Simulation summary

CsCrAsPTe7 in P1 by SCAN (remark: doubtful: it includes the strain energy of another functional's geometry) → energy of mixing ΔE_mix (reference states: CsCrP2Te7 and CsCrAs2Te7, both in space group C2) 0.411 meV per atom